DFT results

Q: What does r²SCAN give for As substituting for S in a sheet of TlGaSSe (25% As) (remark: doubtful)?
A: The work function Φ is 5.89 eV.

Q: What does r²SCAN give for a (100)-oriented Ag₃PS₄ surface [Pmn2₁, no. 31] (thickness t = 15.1 Å)?
A: The mean nearest-neighbour distance is 2.219 Å, the film thickness (nucleus to nucleus) is 14.92 Å and the minimum distance between any two atoms is 2.015 Å.

Q: What does GGA-PBEsol give for the (100) surface of K4IrO4 [I4/m] (15.6 Å film)?
A: The ionization energy is 1.51 eV.

In the lab, HgTe (F-43m) shows an electron affinity of 5.5 eV.
Task: estimate the HSEsol result for a (110)-oriented HgTe surface [F4̄3m, no. 216] (thickness t = 14.0 Å).
Answer: electron affinity 4.48 eV

Task: estimate the r²SCAN result for Sn₂Si₄C₃Ge₃ [Cm, no. 8].
Answer: Sn–neighbour distance averaged over the 2 closest atoms 2.208 Å

Task: estimate the DFT-LDA result for a (010)-oriented FeNiB₂ surface [P2₁/m, no. 11] (thickness t = 9.0 Å) (remark: doubtful).
Answer: mean density of states in a window of roughly ±0.2 eV centred on E_F 0.459 states/eV per atom

Task: estimate the r²SCAN result for Er(Ti) in TiO₂ [P6₂22, no. 180] (substitution level 1/9) (remark: doubtful: it includes the strain energy of another functional's geometry).
Answer: substitution energy 2.15 eV

Task: estimate the GGA-PBE result for a (100)-oriented tetragonal HfO₂ surface (thickness t = 7.1 Å).
Answer: ionization energy 6.03 eV

Task: estimate the GGA-PBEsol result for a (112̄0)-oriented Mg₃P₂ surface [P3̄m1, no. 164] (thickness t = 6.2 Å).
Answer: γ_surf 0.99 J m-2

Task: estimate the GGA-PBEsol result for F substituting for O (next to 2 Al and 2 Mg) in MgAl2O4 [Imma] (12.5% F).
Answer: lattice parameter along the a axis 5.885 Å, b 5.644 Å, lattice parameter c 8.275 Å, mean dopant–neighbour distance over the 4 closest atoms 2.200 Å and change in cell volume per atom 5.082 %

Q: What does HSE give for a (112̄0)-oriented ordered Ga₀.₅Al₀.₅As₀.₅Sb₀.₅ surface [P3m1, no. 156] (thickness t = 8.3 Å)?
A: The calculated energy band gap is 1.63 eV.

Task: estimate the DFT-LDA result for a two-dimensional crystal of CoC₂N₂S₂ [C2/m, no. 12] (3L).
Answer: largest single-site spin moment (m_max) 0.771 μB

Q: What does PET-OMat-S (machine-learned potential) give for a (010)-oriented InSe surface [Pnnm, no. 58] (thickness t = 11.1 Å)?
A: The γ_surf is 0.52 J m-2.

As measured, CrSb (P63/mmc) has a = 4.11, c = 5.47 Å (NiAs type, composition may deviate from nominal) and a density of 7.08 g/cm³ (hexagonal).
Task: estimate the GGA-PBE result for NiAs-type CrSb.
Answer: lattice parameter along the a axis 4.008 Å, lattice parameter c 5.852 Å, theoretical density 7.088 g/cc, mean nearest-neighbour distance 2.738 Å and minimum distance between any two atoms 2.738 Å

Q: What does PBE+D3 give for a two-dimensional crystal of ordered InOCl₀.₅Br₀.₅ [Pmm2, no. 25] (2L) (remark: doubtful)?
A: The electron affinity is 5.33 eV.

Task: estimate the GGA-PBEsol result for neutral V(Sn) (next to 4 Ge) in ordered Sn₀.₅Ge₀.₅ [P3m1, no. 156] (tin-rich, 32 atoms/cell).
Answer: formation energy E_f 1.63 eV